| Crystal | Space group | System | Functional | Remark | Result | experimental value |
|---|---|---|---|---|---|---|
| SnRu6Hf5 | Immm | - | GGA-PBEsol | - | density of states within about 0.4 eV of the Fermi level 0.220 states/eV per atom; shear modulus (Hill average) 107.3 GPa; Young's modulus (Hill average) 275.6 GPa; Poisson's ratio (Hill average) 0.285 | - |
| ZrTa3Al2C2 | P3m1 | - | GGA-PBEsol | - | density of states within about 0.2 eV of the Fermi level 0.341 states/eV per atom; shear modulus (Hill average) 123.4 GPa; Young's modulus (Hill average) 303.1 GPa; elastic constant C11 339.6 GPa; elastic constant C12 106.4 GPa; elastic constant C13 116.8 GPa | - |
| CuTa2S4 | P3m1 | C replacing S (C_S) (site 4 of 4), 1 out of 16 | r2SCAN+D3(BJ) | - | density of states within about 0.4 eV of the Fermi level 0.400 states/eV per atom | - |
| GaO | Immm | (010) surface, 9.9 Å film | OFR2 | - | computed band gap 1.98 eV | - |
| magnesium carbodiimide | R-3m | - | N12 | - | computed widest gap near the Fermi level 3.981 eV; computed gap between filled and empty levels 3.981 eV | - |
| Cu3Mg2P (10-10) surface | P63/mmc | t_film = 8.6 Å | r²SCAN | - | density of states within about 0.2 eV of the Fermi level 0.173 states/eV per atom | - |
| CoFe4Mn3 | Pmm2 | - | LDA | doubtful: it includes the strain energy of another functional's geometry | energy of mixing from Mn3Fe5 and Mn3Co5 in the Pmm2 structure -2.143 meV/atom | - |
| Mg2STe | I-42d | - | HISS | - | computed band gap 3.77 eV | - |
| MgY2CoC | P4/mmm | Pd substituting for Co, 16.7% Pd | r²SCAN | - | density of states within about 0.4 eV of the Fermi level 0.573 states/eV per atom | - |
| paratellurite (tellurium(IV) oxide) | - | Mo replacing Te (Mo_Te), 25% Mo-doped | GGA-PBEsol | - | net spin moment of the cell 2 μB | - |
| Zn4STe3 | P1 | neutral Te vacancy (site 1 of 3), 32-atom cell, from the pure elements | r2SCAN+D3(BJ) | - | formation energy 3.22 eV | - |
| HfSe2 | C2/m | - | r2SCAN+D3(BJ) | - | volume 25.5 Å³ per atom | - |
| ZrB2 | P-3m1 | Sc substituting for Zr, 1 in 18 | GGA-PBEsol | - | substitution energy 0.19 eV | - |
| SrAs2Se3S | P1 | - | GGA-PBEsol | - | transverse speed of sound in a polycrystal 1.274 km/s; elastic Debye temperature 141.8 K | - |
| SnZnCs2Te4 (100) surface | I-42m | t_film = 4.5 Å | r2SCAN+SOC | - | electron affinity 3.41 eV | - |
| V4InC2Sb | P-6m2 | (11-20) surface, 7.7 Å film | HISS | - | computed band gap 0.00 eV | - |
| ordered Zr0.5Ti0.5Si0.5Ge0.5 | Pm | - | GGA-PBEsol | - | formation energy -0.83 eV per atom | - |
| ordered InTe0.5Se0.5 | - | neutral In vacancy (V_In) (next to 1 In and 3 Te) in a sheet, 36-atom supercell, referenced to the pure elements | TM | doubtful: it includes the strain energy of another functional's geometry | formation energy 2.08 eV | - |
| V3Ti5O16 | P1 | - | MACE-MPA-0 (machine-learned potential) | - | volume 11.0 Å³ per atom | - |
| IrGe (100) surface | Pnma | t_film = 5.6 Å | HSE06 | doubtful | density of states within about 0.2 eV of the Fermi level 0.390 states/eV per atom | - |
| IrTaTi2 (110) surface | P4/mmm | t_film = 8.7 Å | LDA | doubtful: it includes the strain energy of another functional's geometry | surface energy 2.47 J/m² | - |
| KLiCrO4 | I-4 | (100) surface, 13.8 Å film | HSE12s | - | computed smallest direct gap 4.708 eV | - |
| TaHfC2 | R-3m | W replacing Ta (W_Ta), 1 out of 7 | rSCAN | doubtful: it includes the strain energy of another functional's geometry | substitution energy 1.72 eV | - |
| SnNi2Sc5 | Fmmm | Pd replacing Ni (Pd_Ni), 1 out of 8 | r²SCAN | - | density of states within about 0.4 eV of the Fermi level 1.051 states/eV per atom | - |
| zinc telluride | R-3m | sheet, 3-layer | HISS | - | computed band gap 2.12 eV | bulk ZnTe (cubic, F-43m): band gap 2.25 eV (300 K) |
| ZnNiIrBa | R3m | - | r2SCAN-L | - | density of states within about 0.4 eV of the Fermi level 0.661 states/eV per atom | - |
| PbMgBa6O2 | Fm-3m | - | HSE06 | - | density of states within about 0.4 eV of the Fermi level 0.609 states/eV per atom; shear modulus (Hill average) 11.40 GPa; Young's modulus (Hill average) 30.56 GPa; highest zone-centre vibration of the computed cell 247.4 cm⁻¹; Poisson's ratio (Hill average) 0.341; longitudinal speed of sound in a polycrystal 2.980 km/s | - |
| A15 trimolybdenum silicide | Pm-3n | - | LDA | - | density of states within about 0.4 eV of the Fermi level 0.495 states/eV per atom | - |
| Sb3O4Cl | P2/c | neutral H at an interstitial site (H_i), 32-atom supercell, referenced to the pure elements | r2SCAN+D3(BJ) | doubtful: it includes the strain energy of another functional's geometry | formation energy 1.57 eV | - |
| ordered Mg0.375Cd0.5Zn0.125O | Pmm2 | neutral O vacancy (V_O) (next to 1 Cd and 5 Mg), supercell size: 32 atoms | HSE06 | - | computed widest gap near the Fermi level 0.785 eV; computed gap between filled and empty levels 0.785 eV | - |
| Zn3SSeTe (100) surface | Imm2 | t_film = 8.1 Å | HSE06@PBE | - | ionization potential 5.86 eV | - |
| Ti6RuSi11 | P1 | middle pair | r²SCAN | - | shortest distance between the two Ru atoms 2.893 Å | - |